Calculated properties

We ran AM05 on Nb3TiMo4 in P4/mmm and found that its density of states within about 0.2 eV of the Fermi level is 0.931 states/eV per atom.
When In4NP3 in P-4m2 is calculated with HSE06, the theoretical smallest direct gap is 0.600 eV.